With r2SCAN on r2SCAN+rVV10 geometries, we obtain for a surface Zn atom (bonded to 4 O; 1.3 Å below the adsorbate-free surface's top heavy atom; one of 3 alike) beside intact adsorbed Hf(NMe2)4 on hydroxyl-covered wurtzite-type ZnO(0001) bearing 5.6 bridge-bonded OH groups per square nanometer (coverage 0.92 per nm²) (remark: the slab has an unscreened polarization field; a bond of the surface opens; less sure, as electrons probably drifted into a level that the hole pulls down) a net Bader charge of the core-ionized zinc atom, core-hole charge included of 1.86 e.